Relaxed structures from a DFT study of S on Sb's site at the Sb core of the 30° Shockley partial in AlSb (F-43m)

They can include metastable forms and reference structures, such as a clean host or a free molecule. Learned potentials proposed many of the starting structures, and made any amorphous part.

The defect in the dipole's cell (Al288SSb287, charge -1), relaxed in r2SCAN:
576
Lattice="23.3494 -21.4254 1.0394 22.1577 21.4254 -0.9375 0 0 17.4789" pbc="T T T"
Sb 13.615 10.244 -0.401
Al 16.155 11.129 -0.263
Al 31.334 11.213 -0.327
Sb 18.714 6.659 -0.213
Sb 26.324 6.689 -0.179
Al 21.245 7.551 -0.177
Al 28.84 7.592 -0.237
Sb 21.23 10.23 -0.19
Sb 28.823 10.275 -0.24
Al 23.756 11.125 -0.183
Sb 16.186 13.811 -0.234
Al 18.726 14.698 -0.154
Al 26.291 14.702 -0.175
Al 18.762 3.976 -0.14
Al 26.388 4.012 -0.12
Sb 23.769 13.802 -0.143
Sb 18.797 17.374 -0.06
Sb 26.34 17.376 -0.09
Al 24.006 0.44 0.033
Al 21.338 18.281 -0.032
Sb 13.861 -0.518 0.127
Al 16.388 0.39 0.057
Al 13.929 -3.194 0.284
Al 29.267 -3.117 0.251
Sb 31.914 -7.564 0.419
Sb 34.465 -3.91 0.415
Al 34.446 -6.616 0.522
Al 11.656 -6.54 0.498
S 11.64 -4.072 0.481
Sb 9.173 -7.527 0.647
Al 6.699 -3.14 0.781
Al 37.027 -3.065 0.911
Sb 6.869 -0.467 0.928
Al 4.382 0.459 1.029
Sb 44.877 -0.464 1.178
Al 42.385 0.449 1.24
Sb 4.63 3.131 1.319
Sb 37.19 -0.404 1.369
Al 7.2 3.992 1.393
Sb 7.247 6.678 1.492
Al 37.576 4.084 1.617
Sb 37.619 6.748 1.655
Al 9.796 7.539 1.694
Sb 12.403 3.041 1.827
Sb 35.069 3.263 1.809
Al 32.586 7.635 1.801
Sb 32.567 10.3 1.831
Al 12.346 11.168 1.759
Sb 14.901 6.658 1.867
Sb 30.095 6.691 1.937
Sb 17.429 10.236 1.934
Al 14.933 3.97 1.955
Al 30.157 4.012 2.001
Sb 22.525 6.67 2.014
Al 17.435 7.554 1.957
Al 25.046 7.56 2.005
Sb 25.019 10.234 1.996
Al 19.962 11.126 1.992
Al 27.538 11.126 1.955
Sb 19.985 13.805 2.032
Sb 27.532 13.795 1.996
Sb 32.739 -0.452 2.116
Sb 20.066 3.108 2.062
Sb 27.652 3.113 2.067
Al 22.589 3.996 2.076
Al 22.515 14.702 2.051
Sb 22.578 17.378 2.144
Al 25.107 18.292 2.119
Sb 17.709 -0.454 2.245
Sb 25.302 -0.458 2.214
Al 20.218 0.438 2.214
Al 27.812 0.438 2.177
Al 12.612 0.395 2.316
Sb 20.398 -18.296 2.398
Al 22.921 -17.393 2.362
Sb 22.993 -14.716 2.443
Al 22.991 -6.688 2.445
Sb 15.277 -4.032 2.446
Sb 22.921 -4.015 2.369
Al 17.805 -3.121 2.358
Al 25.444 -3.129 2.376
Al 17.974 -13.803 2.505
Al 25.523 -13.825 2.455
Sb 17.979 -11.133 2.53
Sb 25.549 -11.147 2.482
Al 28.084 -10.265 2.53
Al 20.497 -10.248 2.482
Sb 20.471 -7.575 2.461
Sb 28.074 -7.586 2.498
Al 15.42 -6.697 2.535
Sb 30.564 -4.012 2.477
Al 33.09 -3.077 2.53
Al 12.914 -10.226 2.627
Sb 12.894 -7.536 2.643
Al 30.607 -6.69 2.579
Al 35.051 0.723 2.616
Sb 33.168 -11.185 2.687
Sb 35.718 -7.558 2.74
Al 10.423 -3.175 2.737
Al 7.884 -6.739 2.866
Sb 7.93 -4.088 2.915
Al 38.268 -6.702 2.98
Sb 38.327 -4.021 3.072
Al 8.123 0.431 3.138
Al 40.892 -3.144 3.173
Sb 3.112 -0.45 3.209
Al 0.611 0.454 3.285
Sb 10.473 -0.656 3.4
Sb 41.142 -0.474 3.406
Al 38.647 0.4 3.508
Sb 8.466 3.083 3.591
Sb 38.8 3.102 3.75
Al 36.357 7.644 3.844
Al 11.049 3.895 3.941
Sb 11.067 6.606 3.914
Al 33.866 4.189 4.002
Sb 33.826 6.83 3.993
Al 13.601 7.541 4.026
Sb 13.612 10.241 3.969
Al 31.305 11.138 4.046
Al 28.829 7.567 4.129
Sb 28.795 10.237 4.13
Al 16.151 11.132 4.107
Sb 16.177 13.818 4.14
Sb 16.261 3.099 4.173
Sb 31.424 3.113 4.173
Al 18.784 4 4.23
Al 26.38 3.996 4.245
Sb 18.725 6.676 4.156
Sb 26.316 6.671 4.187
Al 21.254 7.562 4.193
Sb 21.235 10.238 4.178
Al 23.76 11.13 4.185
Sb 23.773 13.806 4.225
Al 18.719 14.7 4.22
Al 26.295 14.706 4.197
Al 31.52 0.415 4.325
Sb 23.869 3.106 4.269
Sb 18.781 17.378 4.322
Sb 26.362 17.382 4.273
Al 21.322 18.284 4.343
Sb 21.519 -0.454 4.397
Sb 29.021 -0.459 4.406
Al 16.481 0.434 4.447
Al 24.027 0.434 4.384
Sb 24.169 -18.292 4.539
Al 26.712 -17.395 4.55
Sb 19.102 -4.015 4.547
Al 21.625 -3.125 4.53
Sb 13.991 -0.464 4.514
Al 19.144 -17.4 4.599
Sb 26.785 -14.715 4.639
Al 21.733 -13.824 4.635
Sb 24.26 -7.581 4.638
Al 19.201 -6.685 4.64
Sb 26.728 -4.024 4.583
Al 29.254 -3.123 4.626
Sb 19.214 -14.72 4.672
Al 29.329 -13.836 4.708
Sb 21.753 -11.147 4.664
Sb 29.361 -11.149 4.729
Al 24.278 -10.257 4.663
Al 16.715 -10.248 4.72
Sb 16.691 -7.581 4.706
Al 26.789 -6.699 4.668
Al 14.106 -3.132 4.68
Sb 14.195 -11.115 4.793
Al 31.903 -10.258 4.847
Sb 31.917 -7.56 4.789
Sb 34.482 -3.908 4.78
Al 11.667 -6.777 4.906
Al 34.452 -6.615 4.889
Sb 11.654 -4.133 4.891
Sb 9.143 -7.627 5.024
Al 6.727 -3.121 5.151
Al 35.107 0.723 5.231
Al 37.066 -3.098 5.26
Sb 6.836 -0.442 5.318
Al 4.351 0.461 5.425
Sb 44.834 -0.458 5.555
Al 42.331 0.448 5.637
Sb 37.418 -0.47 5.718
Sb 4.619 3.133 5.696
Al 7.185 4.002 5.765
Al 37.599 4.091 5.946
Sb 7.242 6.686 5.866
Sb 37.622 6.755 6.006
Sb 35.111 3.241 6.131
Al 9.794 7.54 6.063
Al 12.344 11.169 6.128
Sb 12.391 3.02 6.196
Sb 14.896 6.649 6.236
Al 32.577 7.629 6.21
Sb 32.567 10.284 6.22
Al 14.933 3.959 6.32
Al 30.144 4.008 6.34
Sb 30.086 6.683 6.308
Al 17.433 7.551 6.326
Sb 17.427 10.233 6.301
Al 27.532 11.115 6.327
Sb 20.085 3.115 6.43
Sb 27.641 3.107 6.436
Al 22.602 4 6.446
Sb 22.53 6.673 6.383
Al 25.049 7.558 6.373
Sb 25.014 10.23 6.366
Al 19.962 11.122 6.36
Sb 19.985 13.8 6.398
Sb 27.523 13.784 6.368
Al 22.514 14.698 6.419
Sb 32.954 -0.39 6.471
Sb 22.579 17.373 6.506
Al 25.106 18.286 6.482
Sb 17.801 -0.46 6.606
Sb 25.27 -0.464 6.597
Al 20.285 0.447 6.581
Al 27.768 0.434 6.575
Al 22.91 -17.392 6.734
Sb 22.908 -4.016 6.73
Al 25.432 -3.134 6.743
Al 12.651 0.375 6.699
Sb 20.383 -18.296 6.772
Sb 22.987 -14.714 6.814
Al 25.518 -13.821 6.824
Al 20.493 -10.246 6.849
Sb 20.467 -7.573 6.828
Al 22.986 -6.688 6.814
Sb 15.39 -4.045 6.837
Sb 30.585 -3.989 6.843
Al 17.884 -3.13 6.755
Al 17.977 -13.801 6.868
Sb 17.976 -11.132 6.897
Sb 25.548 -11.141 6.852
Al 28.084 -10.258 6.904
Sb 28.081 -7.575 6.869
Al 15.437 -6.713 6.905
Al 30.617 -6.674 6.947
Al 33.119 -3.041 6.888
Al 12.946 -10.319 7.023
Sb 12.953 -7.674 7.036
Sb 33.168 -11.185 7.057
Sb 35.713 -7.556 7.112
Al 7.876 -6.756 7.227
Al 10.398 -3.292 7.153
Sb 7.88 -4.099 7.316
Al 38.261 -6.697 7.361
Sb 38.309 -4.014 7.469
Al 40.871 -3.131 7.556
Sb 3.073 -0.456 7.578
Al 0.591 0.459 7.643
Al 7.996 0.462 7.576
Sb 10.377 -0.682 7.772
Sb 41.048 -0.451 7.815
Al 38.544 0.485 7.961
Sb 8.461 3.097 7.964
Sb 38.775 3.164 8.135
Al 36.369 7.592 8.227
Al 11.06 3.9 8.313
Al 33.862 4.055 8.348
Sb 11.067 6.608 8.283
Sb 13.613 10.243 8.337
Sb 33.851 6.725 8.355
Al 13.603 7.544 8.393
Al 31.296 11.147 8.413
Sb 16.275 3.106 8.535
Sb 31.385 3.132 8.534
Sb 18.73 6.681 8.524
Al 28.825 7.558 8.502
Sb 21.232 10.239 8.549
Sb 28.793 10.229 8.5
Al 16.154 11.128 8.475
Sb 16.185 13.811 8.505
Al 31.599 0.469 8.615
Sb 23.874 3.107 8.644
Al 18.797 4.006 8.594
Al 26.385 3.999 8.619
Sb 26.311 6.672 8.56
Al 21.258 7.564 8.561
Al 23.757 11.127 8.556
Sb 23.765 13.803 8.597
Al 18.725 14.697 8.585
Al 26.285 14.697 8.567
Sb 29.089 -0.452 8.744
Sb 18.797 17.374 8.68
Sb 26.324 17.371 8.655
Al 21.339 18.279 8.713
Sb 14.1 -0.488 8.819
Sb 21.524 -0.455 8.791
Al 16.56 0.446 8.771
Al 24.022 0.436 8.775
Sb 24.165 -18.289 8.908
Al 26.704 -17.386 8.923
Sb 19.147 -4.023 8.947
Al 21.654 -3.126 8.916
Al 19.14 -17.39 8.976
Sb 19.207 -14.71 9.046
Sb 26.781 -14.709 9.009
Al 21.728 -13.818 9.007
Sb 21.748 -11.14 9.035
Al 24.275 -10.252 9.033
Sb 24.26 -7.575 9.008
Al 19.207 -6.693 9.019
Al 26.79 -6.693 9.037
Sb 26.727 -4.016 8.951
Al 14.136 -3.164 9.025
Al 29.259 -3.119 8.989
Al 29.327 -13.839 9.086
Sb 29.36 -11.152 9.102
Al 16.715 -10.263 9.097
Sb 16.698 -7.594 9.083
Sb 14.209 -11.175 9.196
Al 31.901 -10.259 9.217
Sb 31.912 -7.561 9.16
Al 11.689 -6.858 9.238
Sb 34.464 -3.908 9.154
Al 34.445 -6.614 9.262
Sb 11.707 -4.232 9.251
Sb 9.14 -7.624 9.389
Al 6.674 -3.135 9.53
Al 37.027 -3.063 9.65
Sb 6.717 -0.45 9.721
Al 4.26 0.478 9.802
Sb 44.854 -0.463 9.916
Al 42.368 0.451 9.977
Sb 37.193 -0.401 10.108
Sb 4.609 3.139 10.068
Al 7.19 3.985 10.155
Sb 7.242 6.673 10.243
Al 37.575 4.088 10.365
Sb 37.614 6.753 10.414
Al 9.793 7.536 10.436
Al 32.583 7.618 10.544
Al 12.345 11.167 10.497
Sb 12.441 3.06 10.557
Sb 35.068 3.264 10.551
Sb 14.912 6.675 10.603
Sb 32.569 10.276 10.57
Al 14.966 3.993 10.685
Al 30.154 4.002 10.744
Sb 30.091 6.678 10.679
Al 17.446 7.565 10.696
Al 25.049 7.561 10.746
Sb 17.433 10.245 10.674
Sb 25.018 10.234 10.736
Al 19.966 11.131 10.733
Al 27.535 11.123 10.693
Sb 27.534 13.792 10.733
Sb 10.436 -0.685 10.767
Sb 20.08 3.115 10.801
Sb 27.649 3.107 10.809
Al 22.599 4.001 10.816
Sb 22.529 6.674 10.754
Sb 19.984 13.808 10.773
Al 22.514 14.701 10.793
Sb 32.739 -0.45 10.858
Al 27.809 0.434 10.923
Sb 22.582 17.376 10.892
Al 25.113 18.284 10.877
Sb 17.774 -0.456 10.989
Sb 25.299 -0.459 10.966
Al 12.829 0.425 10.962
Al 20.263 0.447 10.963
Sb 20.39 -18.294 11.138
Al 22.912 -17.388 11.104
Sb 22.917 -4.014 11.122
Al 17.886 -3.127 11.127
Al 25.441 -3.13 11.122
Sb 22.987 -14.711 11.183
Al 17.97 -13.803 11.25
Al 25.517 -13.82 11.196
Sb 25.544 -11.142 11.222
Al 20.492 -10.246 11.227
Sb 20.47 -7.573 11.209
Sb 28.071 -7.584 11.239
Al 22.99 -6.687 11.19
Sb 15.393 -4.044 11.209
Sb 30.56 -4.011 11.216
Sb 17.974 -11.132 11.279
Al 28.08 -10.263 11.274
Al 15.434 -6.713 11.272
Al 30.605 -6.689 11.319
Al 33.088 -3.076 11.27
Sb 33.167 -11.187 11.426
Al 12.946 -10.319 11.4
Sb 12.951 -7.671 11.413
Al 10.431 -3.288 11.413
Al 35.053 0.723 11.358
Sb 35.717 -7.558 11.478
Al 7.886 -6.737 11.591
Al 38.267 -6.702 11.72
Sb 7.907 -4.077 11.674
Sb 38.326 -4.021 11.81
Al 8.172 0.402 11.845
Al 40.891 -3.145 11.914
Sb 3.037 -0.458 11.97
Al 0.557 0.459 12.035
Sb 41.141 -0.474 12.151
Al 38.646 0.399 12.252
Sb 8.512 3.052 12.323
Sb 38.798 3.101 12.495
Sb 11.076 6.607 12.649
Al 36.358 7.645 12.619
Al 11.086 3.897 12.683
Al 33.866 4.189 12.747
Sb 33.826 6.83 12.741
Sb 13.614 10.245 12.708
Al 13.608 7.546 12.764
Al 16.153 11.135 12.848
Al 31.307 11.142 12.773
Sb 16.267 3.11 12.909
Sb 31.424 3.113 12.917
Sb 18.73 6.68 12.896
Sb 26.316 6.672 12.929
Al 21.258 7.564 12.933
Al 28.83 7.569 12.868
Sb 21.238 10.241 12.919
Sb 28.797 10.239 12.867
Al 23.764 11.133 12.926
Sb 16.178 13.82 12.88
Al 26.3 14.712 12.932
Sb 23.867 3.107 13.014
Al 18.791 4.004 12.966
Al 26.38 3.997 12.988
Sb 23.778 13.81 12.965
Al 18.719 14.7 12.961
Sb 26.394 17.387 13.032
Al 16.48 0.443 13.139
Al 24.022 0.436 13.14
Al 31.521 0.415 13.069
Sb 18.782 17.377 13.062
Al 21.322 18.282 13.087
Sb 13.998 -0.471 13.214
Sb 21.512 -0.452 13.166
Sb 29.022 -0.459 13.15
Sb 24.159 -18.289 13.28
Al 19.141 -17.399 13.342
Al 26.702 -17.387 13.299
Sb 19.115 -4.012 13.34
Sb 26.728 -4.023 13.328
Al 21.634 -3.123 13.297
Sb 19.212 -14.719 13.416
Sb 26.78 -14.709 13.381
Al 21.732 -13.823 13.378
Sb 21.752 -11.146 13.407
Al 24.276 -10.256 13.406
Sb 24.26 -7.58 13.382
Al 19.203 -6.683 13.394
Al 26.789 -6.697 13.411
Al 14.115 -3.144 13.374
Al 29.254 -3.122 13.369
Al 29.328 -13.842 13.459
Sb 29.362 -11.153 13.471
Al 16.714 -10.245 13.474
Sb 16.692 -7.577 13.459
Sb 31.916 -7.562 13.527
Sb 34.481 -3.909 13.519
Sb 14.196 -11.115 13.601
Al 31.902 -10.26 13.586
Al 11.671 -6.771 13.578
Al 34.451 -6.616 13.628
Sb 11.664 -4.127 13.632
Sb 9.148 -7.623 13.749
Al 6.767 -3.109 13.917
Al 37.065 -3.1 13.999
Sb 6.842 -0.428 14.041
Al 35.109 0.722 13.974
Al 4.35 0.461 14.125
Sb 44.824 -0.46 14.318
Al 42.325 0.447 14.388
Sb 4.629 3.129 14.427
Sb 37.419 -0.473 14.461
Al 7.212 3.96 14.509
Sb 7.252 6.656 14.602
Al 37.601 4.086 14.696
Sb 37.627 6.749 14.766
Al 9.798 7.534 14.801
Sb 12.419 3.043 14.938
Sb 35.112 3.239 14.874
Al 12.344 11.167 14.868
Sb 14.905 6.663 14.976
Sb 30.09 6.697 15.049
Al 32.581 7.647 14.952
Sb 17.431 10.238 15.041
Sb 32.566 10.31 14.959
Al 14.941 3.976 15.06
Al 30.147 4.018 15.082
Sb 22.527 6.671 15.125
Al 17.439 7.557 15.066
Al 25.049 7.56 15.114
Sb 25.021 10.234 15.107
Al 19.965 11.125 15.101
Al 27.539 11.124 15.064
Sb 19.99 13.802 15.139
Sb 27.531 13.793 15.103
Sb 10.323 -0.74 15.157
Sb 32.957 -0.391 15.212
Sb 20.069 3.11 15.174
Sb 27.644 3.114 15.178
Al 22.592 3.996 15.19
Al 22.519 14.701 15.158
Sb 22.587 17.376 15.246
Al 25.115 18.289 15.22
Sb 25.272 -0.46 15.346
Al 20.222 0.44 15.332
Al 27.77 0.439 15.319
Sb 17.71 -0.451 15.365
Al 12.657 0.388 15.361
Sb 20.383 -18.297 15.513
Al 22.909 -17.393 15.477
Sb 22.917 -4.016 15.488
Al 17.829 -3.117 15.52
Al 25.439 -3.13 15.492
Sb 22.988 -14.715 15.555
Al 17.979 -13.8 15.614
Al 25.519 -13.821 15.568
Sb 17.98 -11.13 15.645
Sb 25.55 -11.142 15.593
Al 28.086 -10.257 15.643
Al 20.497 -10.247 15.595
Sb 20.47 -7.574 15.577
Sb 28.084 -7.575 15.608
Al 15.424 -6.69 15.643
Al 22.989 -6.688 15.56
Sb 15.306 -4.024 15.605
Sb 30.589 -3.99 15.582
Al 33.121 -3.042 15.628
Al 30.62 -6.674 15.686
Sb 33.168 -11.19 15.794
Al 12.917 -10.224 15.798
Sb 12.901 -7.537 15.807
Sb 35.713 -7.558 15.852
Al 7.881 -6.741 15.948
Al 10.487 -3.231 15.902
Al 38.261 -6.698 16.101
Sb 7.97 -4.093 16.083
Sb 38.308 -4.016 16.208
Al 40.87 -3.134 16.295
Sb 3.115 -0.454 16.313
Al 8.22 0.398 16.261
Al 0.624 0.456 16.387
Sb 41.049 -0.456 16.565
Al 38.546 0.477 16.705
Sb 8.498 3.061 16.706
Sb 38.782 3.153 16.876
Sb 11.073 6.613 17.021
Al 36.361 7.62 16.967
Al 11.067 3.906 17.053
Al 33.864 4.063 17.087
Sb 33.852 6.736 17.094
Al 13.606 7.546 17.135
Sb 16.23 3.069 17.283
Sb 31.389 3.138 17.273
Al 31.603 0.474 17.354
Sb 23.874 3.114 17.384
Sb 21.498 -0.452 17.527
Sb 29.096 -0.45 17.482
Sb 24.175 -18.291 17.643
Al 19.144 -17.393 17.717
Al 26.717 -17.394 17.657
Sb 26.788 -14.715 17.747
Al 21.734 -13.822 17.748
Sb 24.266 -7.578 17.749
Sb 19.119 -4.016 17.689
Sb 26.738 -4.016 17.692
Al 21.635 -3.122 17.657
Sb 19.213 -14.714 17.786
Al 29.334 -13.845 17.814
Sb 29.363 -11.156 17.835
Sb 21.756 -11.144 17.775
Al 24.281 -10.254 17.774
Al 16.713 -10.248 17.837
Sb 16.683 -7.578 17.823
Al 19.198 -6.688 17.758
Al 26.795 -6.693 17.777
Sb 14.197 -11.133 17.937
Al 31.902 -10.261 17.954
